Computed values

Compound; Space group; Functional; K_0 [GPa]
Ta₂Ni₂Be₁₅; R3̄m; DFT-r2SCAN; 163
YFe2Al2B; P4/mmm; DFT-r2SCAN; 108
Pt₁₁In₅; P2/m; DFT-r2SCAN; 201
CsAsTeO₆; P312; DFT-r2SCAN; 63